Computed values

- reaction WO2Cl2(g) + 1/2 CH3OH(g) → W(s) + 1/2 CO(g) + O2(g) + 2 HCl(g): CCSD(T) with measured sublimation enthalpies ΔH_rxn(298 K) 5.93 eV